crystal & symmetry & case & functional & result \\
\hline
rhombohedral MgHf2Ta2N6H2 & R-3m, no. 166 & - & DFT (r2SCAN) & atomic volume 10.3 Å^3/atom \\
hexagonal Si3BP5 & P63/mmc, no. 194 & - & r2SCAN+rVV10 & density 2.72 g/cm3; E_hull (compound itself excluded from the hull) 362 meV atom⁻¹; cohesive energy 4.16 eV/atom; density of states at the Fermi energy 0.35 per eV per atom \\
tetragonal Cu4GeO4 & P42/n, no. 86 & - & DFT (r2SCAN) & density 5.99 g/cm3; E_hull (compound itself excluded from the hull) 90 meV atom⁻¹; cohesive energy 4.28 eV/atom \\
monoclinic Mg9V16O25 & C2/m, no. 12 & - & r2SCAN+U & modulus of elasticity in shear 113 GPa; elastic modulus 280 GPa \\
monoclinic Ag3BiCl7 & Cm, no. 8 & - & rev-vdW-DF2 & atomic volume 26.6 Å^3/atom \\
orthorhombic Cu3VS3 & Imm2, no. 44 & - & r2SCAN+rVV10 & atomic volume 16.6 Å^3/atom \\
cubic ZrCoNi4 & F-43m, no. 216 & double counting: fixed, bands: r2scan, kelvin: 600 & r2SCAN+DMFT at 600 K with a fixed double counting, paramagnetic & band gap of the paramagnetic state from DMFT 0.0 eV; largest persistent on-site moment along one axis in the paramagnetic DMFT solution 1.58 μ_B; highest DMFT-calculated instantaneous local moment along the quantization axis 1.82 μ_B \\
trigonal BaWCu2 & P-3m1, no. 164 & - & DFT (r2SCAN) & formation energy per atom 0.04 eV/atom \\
rhombohedral HfIrSiTe6 & R-3m, no. 166 & - & r2SCAN+rVV10 & calculated energy gap 0.00 eV \\
orthorhombic MgMoO3 & Pnma, no. 62 & transition: Néel & HSE06 fit to orders, Monte Carlo & antiferromagnetic ordering temperature T_N by HSE06 total-energy mapping 194 K \\
NiIn2SnO6 & P21/c & - & r2SCAN+U & formation energy per atom -1.74 eV/atom \\
tetragonal SrTiF6 & I4/m, no. 87 & - & DFT (r2SCAN) & atomic volume 19.4 Å^3/atom \\